DFT results

hexagonal FeSc₆Se₂(101̄0) slab (space group P6̄2m), 12.7 Å film by r2SCAN => near-Fermi-level density of states (DOS, window half-width ≈ 0.2 eV) 0.863 states/eV per atom
cubic RhRuSnZn(110) slab (space group F4̄3m), 8.7 Å film by PBEsol (remark: doubtful) => near-Fermi-level density of states (DOS, window half-width ≈ 0.2 eV) 0.672 states/eV per atom
PtSbSe (space group Pmn21), (010) surface, 10.3 Å film by SCAN+rVV10 => near-Fermi-level density of states (DOS, window half-width ≈ 0.2 eV) 0.676 states/eV per atom
tetragonal Pt₃Rh(100) slab (space group I4/mmm), 3.9 Å film by PBEsol (remark: doubtful) => near-Fermi-level density of states (DOS, window half-width ≈ 0.2 eV) 1.436 states/eV per atom
FePt2Ni6 (space group C2/m), (001) surface, 7.2 Å film by HSE06 (remark: doubtful: the cells may be in different spin or electronic states, so their differences needn't come from the stated change) => near-Fermi-level density of states (DOS, window half-width ≈ 0.2 eV) 0.220 states/eV per atom, spin polarization near EF 4.63 %, max. atomic spin moment ms 3.420 μ_B
BaLaBi (space group I4/mmm), (100) surface, 7.4 Å film by r2SCAN+D4+SOC => near-Fermi-level density of states (DOS, window half-width ≈ 0.2 eV) 1.075 states/eV per atom
LaIrZn (space group P-6m2), (11-20) surface, 8.6 Å film by r2SCAN+D3(BJ)-ATM+SOC => near-Fermi-level density of states (DOS, window half-width ≈ 0.2 eV) 0.479 states/eV per atom
monoclinic Au₉Sn(100) slab (space group C2/m), 4.7 Å film by r2SCAN => near-Fermi-level density of states (DOS, window half-width ≈ 0.2 eV) 0.266 states/eV per atom
monoclinic NbSb₄V(010) slab (space group Cm), 7.2 Å film by r2SCAN => near-Fermi-level density of states (DOS, window half-width ≈ 0.2 eV) 0.566 states/eV per atom
tetragonal CoTi₄Zn₃ (space group P4/mmm) by SOGGA => near-Fermi-level density of states (DOS, window half-width ≈ 0.2 eV) 0.743 states/eV per atom
tetragonal C₃Ta₂W (space group I4/mmm) by HSE06 => near-Fermi-level density of states (DOS, window half-width ≈ 0.2 eV) 0.320 states/eV per atom
tetragonal CuPt₅ (space group P4/mmm) by LDA => near-Fermi-level density of states (DOS, window half-width ≈ 0.2 eV) 1.573 states/eV per atom
Ag₂Pt₃, thin film exposing the (0001) face, about 12 Å thick, with Ni for the outermost Pt by r2SCAN => near-Fermi-level density of states (DOS, window half-width ≈ 0.2 eV) 0.484 states/eV per atom, spin polarization near EF -33.14 %, max. atomic spin moment ms 0.913 μ_B
Hf5CN4 (space group C2/m), (100) surface, 18.5 Å film by r2SCAN+SOC => near-Fermi-level density of states (DOS, window half-width ≈ 0.2 eV) 0.267 states/eV per atom
tetragonal HfMn₂P₂(100) slab (space group I4/mmm), 3.8 Å film by PBEsol => near-Fermi-level density of states (DOS, window half-width ≈ 0.2 eV) 0.641 states/eV per atom, spin polarization near EF -15.34 %, max. atomic spin moment ms 2.286 μ_B
monoclinic AuLaPdSn₂(010) slab (space group P2₁/m), 9.2 Å film by PBEsol => near-Fermi-level density of states (DOS, window half-width ≈ 0.2 eV) 0.567 states/eV per atom
trigonal Au₂Pt₇ (space group P3̄1m) by PBEsol => near-Fermi-level density of states (DOS, window half-width ≈ 0.2 eV) 1.338 states/eV per atom
hexagonal Cu₂PdSn₂(112̄0) slab (space group P6̄m2), 6.6 Å film by r2SCAN+SOC => near-Fermi-level density of states (DOS, window half-width ≈ 0.2 eV) 0.435 states/eV per atom
ζ-C₃V₄(101̄1) slab, 7.5 Å film by PBEsol => near-Fermi-level density of states (DOS, window half-width ≈ 0.2 eV) 0.548 states/eV per atom
Ta3WMo2 (space group Cmmm), (100) surface, 4.6 Å film by r2SCAN => near-Fermi-level density of states (DOS, window half-width ≈ 0.2 eV) 1.250 states/eV per atom
AlMgY, thin film exposing the (101̄0) face, about 9 Å thick, with Sc for the outermost Y by PBEsol => near-Fermi-level density of states (DOS, window half-width ≈ 0.2 eV) 1.143 states/eV per atom
orthorhombic GeTi(001) slab (space group Cmcm), 16.5 Å film by optB86b-vdW => near-Fermi-level density of states (DOS, window half-width ≈ 0.2 eV) 0.577 states/eV per atom
rhombohedral Al₄Ir₂LaPd (space group R3̄m) by r2SCAN-L => near-Fermi-level density of states (DOS, window half-width ≈ 0.2 eV) 0.408 states/eV per atom
Ba2SnBi2 (space group Immm), (001) surface, 15.3 Å film by HSE06 => near-Fermi-level density of states (DOS, window half-width ≈ 0.2 eV) 0.470 states/eV per atom